Simulation summary

formula, symmetry, system, method, "r_min(Si–Ga), charge state q = 0 [Å]", "r_min(Si–Ga), charge state q = -1 [Å]", "r_min(Si–Ga), charge state q = -2 [Å]"
AlGaSb2, P-4m2, "interstitial Si atom, ordered alloy", DD-RSH-CAM, 2.35, 2.37, 2.34